Formula, Space group, Functional, ΔH_f [eV per atom]
Cs4RbNaAs2, P-6m2, r²SCAN+rVV10, -0.45